{"compound": "Hf4AuC2S", "space_group": "P-6m2", "method": "WC", "N(E) within ~0.2 eV of EF [states/eV per atom]": 0.514}
{"compound": "Pt2Te2ClF3", "space_group": "P1", "method": "HSE06 hybrid DFT", "calculated energy band gap [eV]": 2.17}
{"compound": "Ti6Nb3Ni2Pd", "space_group": "Cmmm", "method": "DFT-LDA", "remark": "doubtful: it includes the strain energy of another functional's geometry", "E_mix (ref. Ti2NbPd and Ti2NbNi, both P4/mmm) [meV/atom]": 7.181}
{"compound": "Cs2MgH4", "space_group": "I4/mmm", "system": "-0.8% uniaxial strain along [100]", "method": "DFT-LDA", "strain energy per atom [meV/atom]": 0.174, "uniaxial stress σ (positive in tension) [GPa]": -0.317}
{"compound": "Zr4Ag3In", "space_group": "P4/mmm", "method": "r2SCAN meta-GGA", "calculated energy band gap [eV]": 0.00}
{"compound": "AlIn2GaO6", "space_group": "P-6m2", "system": "in the ScIn2GaO6 lattice", "method": "r2SCAN meta-GGA", "remark": "without LO-TO splitting", "highest optical phonon frequency at Γ [cm⁻¹]": 656}
{"compound": "MgCdZn2S4", "space_group": "I-42m", "system": "[110] axis strained uniaxially by +1.5%", "method": "r²SCAN+D3(BJ)", "calculated minimum direct energy gap [eV]": 2.573}
{"compound": "BaAgSn3", "space_group": "I4mm", "method": "PET-OMat-S (machine-learned potential)", "volume [Å³ per atom]": 29.8}
{"compound": "Be2ZnCdSe4", "space_group": "Pc", "method": "HSE06 hybrid DFT", "calculated energy band gap [eV]": 3.19}
{"compound": "YHfB4", "space_group": "Immm", "method": "HISS", "N(E) within ~0.2 eV of EF [states/eV per atom]": 0.152}
{"compound": "CsI2", "space_group": "C2/m", "method": "DD-r²SCANH", "calculated energy band gap [eV]": 3.10}
{"compound": "wurtzite InN", "space_group": "P63mc", "method": "WC", "calculated energy band gap [eV]": 0.00, "experimental value": "band gap 0.7 eV (300 K, direct)"}
{"compound": "In6WO12", "space_group": "R-3", "method": "HSE06 hybrid DFT", "calculated minimum direct energy gap [eV]": 3.776}
{"compound": "CdGa2SnO6", "space_group": "P-3m1", "method": "TASK", "average electron effective mass [m0]": 0.34}
{"compound": "Li2Ca2Br3Cl3", "space_group": "P1", "method": "HSE06 hybrid DFT", "formation energy per atom [eV atom⁻¹]": -2.17}
{"compound": "Ba2Zn2SiAl", "space_group": "P-6m2", "method": "DFT (PBEsol)", "C33 [GPa]": 67.83, "C44 [GPa]": 22.05, "polarization-averaged intraband plasma energy [eV]": 3.381, "ħω_p,ab [eV]": 4.109, "free-carrier plasma energy in the c direction [eV]": 0.720, "ρ0λ averaged over transport directions [10⁻¹⁶ Ω m²]": 24.27}
{"compound": "Ge4S3Se", "space_group": "P4/mmm", "method": "DFT (PBEsol)", "remark": "without LO-TO splitting", "highest optical phonon frequency at Γ [cm⁻¹]": 225}
{"compound": "SrCaLa4In2N2", "space_group": "I4/mmm", "method": "HSE06 hybrid DFT", "volume [Å³ per atom]": 26.9}
{"compound": "SrMg2Ti2O7", "space_group": "Imm2", "system": "uniaxially strained by -3% along [100], zero transverse strain", "method": "DFT (PBEsol)", "εs": 56.9}
{"compound": "ZnZrIrNi", "space_group": "F-43m", "method": "rSCAN", "N(E) within ~0.2 eV of EF [states/eV per atom]": 0.616, "average Fermi velocity [10⁵ m/s]": 4.462}
{"compound": "Hf3Ga5", "space_group": "Pmmm", "method": "r2SCAN meta-GGA", "remark": "without LO-TO splitting", "highest optical phonon frequency at Γ [cm⁻¹]": 217}
{"compound": "Be2Ge2PBi2As", "space_group": "P1", "method": "PET-OMat-S (machine-learned potential)", "transverse sound velocity vt of the polycrystalline aggregate [km s⁻¹]": 2.432, "Debye temperature from elastic wave velocities [K]": 280.3}
{"compound": "BeCu2GeTeSe3", "space_group": "P1", "method": "r2SCAN meta-GGA", "orientationally averaged effective hole mass (harmonic average) [m0]": 0.223, "highest phonon frequency at q = 0 for the cell used in the calculation [cm⁻¹]": 463.9, "E_mix (ref. BeCu2GeTe4 and BeCu2GeSe4, both I-4) [meV/atom]": 15.32}
{"compound": "NiAu4Li", "space_group": "P4/mmm", "method": "HSE06 hybrid DFT", "N(E) within ~0.2 eV of EF [states/eV per atom]": 0.308}
{"compound": "FeAuF6", "space_group": "R-3", "method": "MACE-MPA-0 (machine-learned potential)", "lowest ω_opt(Γ) (< 0 if imaginary) [cm⁻¹]": -75.79}
{"compound": "half-Heusler TaFeSb", "method": "HSE06 hybrid DFT", "calculated minimum direct energy gap [eV]": 2.425}
{"compound": "Cu2In3", "space_group": "P-3m1", "method": "DFT (PBEsol)", "remark": "without LO-TO splitting", "highest optical phonon frequency at Γ [cm⁻¹]": 173}
{"compound": "NaLiCdO2", "space_group": "P3m1", "system": "-1.5% biaxial strain in the (11-20) plane", "method": "DFT (PBEsol)", "remark": "without LO-TO splitting", "highest optical phonon frequency at Γ [cm⁻¹]": 495}
{"compound": "In3Ge", "space_group": "I4/mmm", "system": "in the In3Sn lattice", "method": "BEEF-vdW", "remark": "doubtful", "N(E) within ~0.2 eV of EF [states/eV per atom]": 0.529}
{"compound": "B19 TiPd", "space_group": "Pmma", "method": "HSE06 hybrid DFT", "remark": "without LO-TO splitting", "highest optical phonon frequency at Γ [cm⁻¹]": 245}
{"compound": "MgGeAs2", "space_group": "Pna21", "method": "r²SCAN+rVV10", "orientationally averaged effective hole mass (harmonic average) [m0]": 0.251}
{"compound": "Ca2AsP7", "space_group": "P1", "method": "HSE06 hybrid DFT", "calculated minimum direct energy gap [eV]": 1.541}